First-principles data

Q: What does DFT (r2SCAN) give for recoil-free γ-ray resonance absorption by iridium-193 in Ir₂Rh₆V [No. 12]?
A: The isomer shift against Ir metal (Ir) is 0.84 mm/s.

Q: What does DFT (r2SCAN) give for recoil-free γ-ray resonance absorption by iridium-193 in F₆IrSr [No. 2]?
A: The isomer shift against Ir metal (Ir) is -1.56 mm/s.

Task: estimate the DFT (r2SCAN) result for recoil-free γ-ray resonance absorption by iridium-193 in CIrLa₂Pd [No. 123].
Answer: isomer shift against Ir metal (Ir) 1.84 mm/s

Q: What does DFT (r2SCAN) give for recoil-free γ-ray resonance absorption by iridium-193 in CoFeGaIr [No. 216]?
A: The isomer shift against Ir metal (Ir) is 0.18 mm/s and the quadrupole splitting (Ir) is 0.00 mm/s.

Q: What does DFT (r2SCAN) give for recoil-free γ-ray resonance absorption by iridium-193 in IrRu₅Tc₂ [No. 38]?
A: The isomer shift against Ir metal (Ir) is 1.22 mm/s.

Task: estimate the DFT (r2SCAN) result for recoil-free γ-ray resonance absorption by iridium-193 in Al₂IrSr [No. 166].
Answer: isomer shift against Ir metal (Ir) 0.73 mm/s

Task: estimate the DFT (r2SCAN) result for recoil-free γ-ray resonance absorption by iridium-193 in CaIrY₃ [No. 11].
Answer: isomer shift against Ir metal (Ir) 2.68 mm/s

Task: estimate the DFT (r2SCAN) result for the 193Ir Mössbauer spectrum of Ta2NiIr [I4/mmm].
Answer: isomer shift against Ir metal (Ir) 1.46 mm/s

Task: estimate the DFT (r2SCAN) result for the 193Ir Mössbauer spectrum of Sc3IrSi3 [C2/m].
Answer: isomer shift against Ir metal (Ir) 0.37 mm/s

Q: What does DFT (r2SCAN) give for the 193Ir Mössbauer spectrum of Ir4InSb12 [Im-3]?
A: The isomer shift against Ir metal (Ir) is -0.55 mm/s.

Q: What does r2SCAN+rVV10 give for recoil-free γ-ray resonance absorption by iridium-193 in BiIrLa₃O [No. 11]?
A: The isomer shift against Ir metal (Ir) is 3.63 mm/s.

Q: What does DFT (r2SCAN) give for recoil-free γ-ray resonance absorption by iridium-193 in In₂IrSr₂ [No. 12]?
A: The isomer shift against Ir metal (Ir) is 0.58 mm/s.

Q: What does DFT (r2SCAN) give for recoil-free γ-ray resonance absorption by iridium-193 in Ir₃Rh₃V₂ [No. 187]?
A: The isomer shift against Ir metal (Ir) is 0.95 mm/s.

Task: estimate the DFT (r2SCAN) result for recoil-free γ-ray resonance absorption by iridium-193 in IrNiRuTa [No. 47].
Answer: isomer shift against Ir metal (Ir) 1.15 mm/s

Task: estimate the DFT (r2SCAN) result for recoil-free γ-ray resonance absorption by iridium-193 in IrTa₂Ti [No. 40].
Answer: isomer shift against Ir metal (Ir) 1.64 mm/s

Task: estimate the DFT (r2SCAN) result for recoil-free γ-ray resonance absorption by iridium-193 in BIr₆Pa₂ [No. 225].
Answer: isomer shift against Ir metal (Ir) 0.22 mm/s

Task: estimate the DFT (r2SCAN) result for the 193Ir Mössbauer spectrum of Ba2NiIrIn4 [Amm2].
Answer: isomer shift against Ir metal (Ir) 0.11 mm/s

Task: estimate the DFT (r2SCAN) result for recoil-free γ-ray resonance absorption by iridium-193 in AlIr₂Ti [No. 139].
Answer: isomer shift against Ir metal (Ir) 0.41 mm/s

Task: estimate the DFT (r2SCAN) result for recoil-free γ-ray resonance absorption by iridium-193 in In₃Ir₂Y₂ [No. 12].
Answer: isomer shift against Ir metal (Ir) 0.47 mm/s

Q: What does DFT (r2SCAN) give for recoil-free γ-ray resonance absorption by iridium-193 in Co₃Ir [No. 47]?
A: The isomer shift against Ir metal (Ir) is 0.66 mm/s.

Task: estimate the r2SCAN+rVV10 result for recoil-free γ-ray resonance absorption by iridium-193 in BaBi₂Ir [No. 63].
Answer: isomer shift against Ir metal (Ir) -0.39 mm/s

Task: estimate the DFT (r2SCAN) result for recoil-free γ-ray resonance absorption by iridium-193 in CaHfIr₂Zr [No. 119].
Answer: isomer shift against Ir metal (Ir) 2.72 mm/s

Task: estimate the DFT (r2SCAN) result for recoil-free γ-ray resonance absorption by iridium-193 in HfIr₂Sn [No. 194].
Answer: isomer shift against Ir metal (Ir) 0.13 mm/s

Q: What does DFT (r2SCAN) give for the 193Ir Mössbauer spectrum of Sr2Mg6IrPt [Fm-3m]?
A: The isomer shift against Ir metal (Ir) is 0.91 mm/s and the quadrupole splitting (Ir) is 0.00 mm/s.

Q: What does DFT (r2SCAN) give for recoil-free γ-ray resonance absorption by iridium-193 in CIrRh₂Y [No. 123]?
A: The isomer shift against Ir metal (Ir) is -0.23 mm/s.

Task: estimate the DFT (r2SCAN) result for recoil-free γ-ray resonance absorption by iridium-193 in IrOSc₃ [No. 63].
Answer: isomer shift against Ir metal (Ir) 2.14 mm/s

Task: estimate the DFT (r2SCAN) result for recoil-free γ-ray resonance absorption by iridium-193 in In₂IrMg₈ [No. 71].
Answer: isomer shift against Ir metal (Ir) 0.46 mm/s

Task: estimate the DFT (r2SCAN) result for recoil-free γ-ray resonance absorption by iridium-193 in AlHfIrZn [No. 216].
Answer: isomer shift against Ir metal (Ir) 1.12 mm/s and quadrupole splitting (Ir) 0.00 mm/s

Q: What does DFT (r2SCAN) give for recoil-free γ-ray resonance absorption by iridium-193 in IrRhSc₂ [No. 225]?
A: The isomer shift against Ir metal (Ir) is 1.51 mm/s and the quadrupole splitting (Ir) is 0.00 mm/s.

Task: estimate the DFT (r2SCAN) result for recoil-free γ-ray resonance absorption by iridium-193 in FeIrNi₄ [No. 65].
Answer: isomer shift against Ir metal (Ir) 0.72 mm/s

Q: What does DFT (r2SCAN) give for recoil-free γ-ray resonance absorption by iridium-193 in Ca₂Ir [No. 12]?
A: The isomer shift against Ir metal (Ir) is 1.89 mm/s.

Q: What does DFT (r2SCAN) give for the 193Ir Mössbauer spectrum of IrNb4S8 [P63/mmc]?
A: The isomer shift against Ir metal (Ir) is -1.33 mm/s.